Computed values

HSE06 ΔSCF on r2SCAN+rVV10 geometries run on a-Al2O3 (7.2 OH/nm²), surface Al atom (bonded to 5 O, and to S of the adsorbate; 2.0 Å below the adsorbate-free surface's top heavy atom) beside intact adsorbed MeSH, adsorbed at a surface density of 0.90 × 10¹⁴ per cm² (remark: its lab check passed, but had no case like this; one small patch, and a learned potential made the glass; the surface is metastable, as it has a lower form; its calibration, in a metal, may not carry over) finished: Al 2p3/2 XPS binding energy referred to the vacuum level of the surface before adsorption and calibrated to a single measured peak = 79.80 eV
r2SCAN ΔSCF on r2SCAN+rVV10 geometries run on pristine NiAl(110), surface Al atom (bonded to 6 Ni and 3 Al, and to O of the adsorbate; 0.1 Å above the adsorbate-free surface's top heavy atom) beside intact adsorbed COS, adsorbed at a surface density of 1.08 × 10¹⁴ per cm² (remark: its lab check passed, but had no case like this; its calibration, in a metal, may not carry over; at best metastable, as a reacted form is lower) finished: Al 2p3/2 binding energy (referenced to the Fermi level, calibrated to one measured line) = 72.98 eV